DFT results

RhNiP (100) (space group P4/nmm), 5.2 Å film; r2SCAN+rVV10; density of states within about 0.2 eV of the Fermi level: 0.507 states/eV per atom